Q: What does GLLB-SC give for NaLiNb2O6 (space group R3) (at 2 GPa)?
A: The CBM effective mass is 1.71 m₀.

Q: What does PBE give for KNaZn2F6 (space group Fm-3m)?
A: The CBM effective mass is 0.45 m₀.

Task: estimate the PBE result for SnGeSiN4 (space group Pm) (-1% biaxial strain in the (001) plane).
Answer: CBM effective mass 0.27 m₀

Q: What does PBEsol give for Ba2CaTi3O9 (space group Amm2) (+1.5% biaxial strain in the (001) plane, other dimensions held)?
A: The CBM effective mass is 0.87 m₀.

Q: What does rVV10 give for SnGe3S2Se2 (space group Pm)?
A: The CBM effective mass is 0.38 m₀.

Task: estimate the PBEsol result for In2Ga2SSe3 (space group P3m1) (+2% biaxial strain in the (0001) plane) (remark: doubtful: the gap is so narrow that the bands may be inverted).
Answer: CBM effective mass 0.10 m₀

Task: estimate the LDA result for GaAl2Sb2As (space group Imm2) (remark: doubtful).
Answer: CBM effective mass 0.15 m₀

Q: What does PBE+D3 give for rubidium hexafluoroarsenate(V) (space group R-3) (-0.8% uniaxial strain along [0001]) (remark: doubtful: this method may have relaxed the cell to another structure than the given one)?
A: The CBM effective mass is 1.07 m₀.